individual aluminum atom on otherwise adsorbate-free silicon (100) with rows of buckled dimers forming a p(2×2) structure / r²SCAN+rVV10 / distance to the nearest Si atom (at the easiest hop's saddle): 2.48 Å / height above the clean surface's outermost atom (at the easiest hop's saddle): 1.87 Å / Bader charge (at the easiest hop's saddle): 0.94 e / magnitude of its Hirshfeld spin moment (at the easiest hop's saddle): 0.40 μB